Simulation summary

According to hybrid DFT (HSE06), GaAlAsBi [P3m1, no. 156] (on the lattice of GaAlAsSb) has a calculated VBM–CBM gap of 0.3 eV.

According to DFT (r2SCAN), Ba4Zn5Bi [C2/m, no. 12] has an E_form of -0.3 eV/atom.

At the hybrid DFT (HSE06) level, SrCuIn2Ge [I4mm, no. 107] (remark: without LO-TO splitting) shows a highest-frequency Γ mode without LO–TO splitting of 217 cm⁻¹.

At the DFT-PBEsol level, Y2CoZnC [P4/mmm] shows a density of states N(E) averaged over approximately EF ± 0.2 eV of 0.609 states/eV per atom, a GH of 58.71 GPa, a VRH-averaged elastic modulus E of 150.0 GPa, a single-crystal elastic constant C11 of 220.6 GPa, a single-crystal elastic constant C12 of 34.37 GPa and a single-crystal elastic constant C13 of 48.67 GPa.

According to DFT-PBEsol, FrK3Cl4 [Cmmm] has a lowest zone-center optical phonon frequency (negative if imaginary) of 40.66 cm⁻¹, a mean clamped-ion dielectric constant of 2.465 and a directionally averaged long-wavelength refractive index of 1.570.

According to hybrid DFT (HSE06), ordered Ta0.5Nb0.5Cr2 [F-43m, no. 216] (on the lattice of HfNbCr4) has a calculated VBM–CBM gap of 0.0 eV.

According to PET-OMat-S (machine-learned potential), MgHg4S3Te2 [I-4m2, no. 119] (remark: without LO-TO splitting) has a highest-frequency Γ mode without LO–TO splitting of 279 cm⁻¹.

At the PBEsol+D3(BJ) level, BeZnCd2S4 [P-42m, no. 111] shows an effective mass of electrons of 0.20 m0.

At the DFT (r2SCAN) level, ordered K0.5Li2.5Bi [P3m1, no. 156] shows a lowest zone-center optical phonon frequency (negative if imaginary) of 30.97 cm⁻¹.

At the MS0 level, Ba2AuIn3 [Cm, no. 8] shows a volume of 31 Å^3/atom.

At the hybrid DFT (HSE06) level, LaNiO2 [P4/mmm, no. 123] (-3% biaxial strain in the (100) plane) (remark: doubtful) shows a lowest zone-center optical phonon frequency (negative if imaginary) of -106.6 cm⁻¹.

According to PET-OMAD-S (machine-learned potential), Ga2Al2P3Sb [P3m1, no. 156] has a bulk modulus K of 70 GPa.

At the LDA (VWN) level, SrIn2I4 [C2/m, no. 12] shows a calculated VBM–CBM gap of 2.2 eV.

According to r2SCAN+rVV10, WVTe4 [P-6m2, no. 187] (remark: without LO-TO splitting) has a highest-frequency Γ mode without LO–TO splitting of 306 cm⁻¹.

At the PET-OMAD-S (machine-learned potential) level, MgPb2S2Se [I4/mmm, no. 139] shows a volume of 24 Å^3/atom.

According to DFT (LDA), ordered ScAl0.25Ga0.75 [Cm, no. 8] (at 20 GPa) has a volume of 16 Å^3/atom.